Simulation summary

We ran RPA, on RPBE's structures on the (001) face of Cd2Ag3Ba [Cmmm, #65] (sites: 2) (remark: relaxed again to a volume 9% larger than its try's) and found that its adsorption energy of CO in the RPA is -0.13 eV.
We ran RPA, on RPBE's structures on the (111) surface of Li2RhGa [F-43m] and found that its adsorption energy of CO in the RPA is -1.40 eV.